DFT results

Calculations on an O vacancy near the interface of nitrided SiO2 on 4H-SiC(11-20) (2.0 Å into the amorphous SiO2 from interface 1, at a site bonded to 2 Si) with r2SCAN (remark: one site in one model; one charge is only metastable; the same calculation in HSE06 missed its lab check) yield a +2/0 CTL referenced to the 4H-SiC VBM of -0.53 eV and a +1/0 CTL referenced to the 4H-SiC VBM of -1.13 eV.